First-principles data

Within r2SCAN+rVV10, Al in place of Zr paired with a vacancy of O at the 180° domain wall on (010) in polar orthorhombic (Pca21) ZrO2 (with the tetragonal pattern reversed and the polar layers in register, which is locally Pbca, charge +1, defect at (0, 0, 0) and (-0.25, -0.25, -0.25) of the non-polar parent's cell, 3-fold O site, one defect per 54 Å² of wall, wall moving with oxygen crossing the cation plane) (remark: not checked against measurements) is found to have a total barrier to moving the same area of domain wall with no defect present of 0.656 eV.